wurtzite AlN in No. 186, lithium substitutional on aluminum next to a titanium substitutional on aluminum, charge -2, spin 1/2, about Cs symmetry, nucleus: Al with 4 N at 1.83 to 1.90 Å, 2.95 Å from the atom with the most spin, mean of 2 alike by DD-PBE0 on HSE06 geometries -> quadrupole coupling constant CQ(²⁷Al) -6.06 MHz, local spin population from Voronoi analysis 0.005 electrons
α-Al2O3 in R-3c, Be on Al's site, charge +1, spin 1, about C1 symmetry, nucleus: Al with 6 O at 1.82 to 1.98 Å, 1.89 Å from the atom with the most spin by DD-PBE0 on HSE06 geometries -> quadrupole coupling constant CQ(²⁷Al) -2.94 MHz, local spin population from Voronoi analysis -0.008 electrons